DFT results

At the r²SCAN+rVV10 level, an N atom (bonded to 3 F, and to Hf of the surface) of intact adsorbed NF3 on (001)-oriented monoclinic HfO₂ after surface hydroxylation (7.6 × 10¹⁴ OH/cm² in bridging sites) (adsorbed at a surface density of 0.95 × 10¹⁴ per cm²) (remark: at best metastable, as a reacted form is lower) shows a shortest bond length N-F of 1.36 Å, a longest bond length N-F of 1.39 Å, a bond length N-Hf (to the surface) of 2.81 Å and a height above the adsorbate-free surface's top heavy atom of 1.4 Å.